DFT results

compound & space group & theory & plasma energy [eV] & RMS Fermi velocity [×10⁵ m/s] & ρ0λ product [×10⁻¹⁶ Ω m²] & ωp,min [eV] & maximum plasma energy ħω_p [eV] & ρ0λ along the best axis [×10⁻¹⁶ Ω m²] \\
\hline
Sr3Cu4Zn7 & C2/m & r2SCAN meta-GGA & 4.88 & 5.92 & 13.7 & 3.79 & 5.46 & 11.4 \\